manganese rhodium germanide (MnRhGe) (Pnma, orthorhombic)
functional: r²SCAN
crystallographic density Dx: 8.55 g/cm3
energy above the lowest-energy combination of other phases: 23 meV atom⁻¹
cohesive energy: 4.69 eV per atom
D(EF): 0.26 per eV per atom

zirconium carbide (Zr4C3) (C2/m, monoclinic)
functional: r²SCAN
crystallographic density Dx: 6.38 g/cm3
energy above the lowest-energy combination of other phases: 116 meV atom⁻¹
cohesive energy: 7.32 eV per atom
D(EF): 0.32 per eV per atom

thallium lanthanum selenide (TlLa4Se3) (I4/mmm, tetragonal)
functional: GGA-PBEsol
crystallographic density Dx: 7.15 g/cm3
energy above the lowest-energy combination of other phases: 35 meV atom⁻¹
D(EF): 0.42 per eV per atom

sodium strontium zinc silicide (NaSrZn3Si) (Fmmm, orthorhombic)
functional: r²SCAN+rVV10
crystallographic density Dx: 4.18 g/cm3
energy above the lowest-energy combination of other phases: 195 meV atom⁻¹
cohesive energy: 2.27 eV per atom
D(EF): 0.50 per eV per atom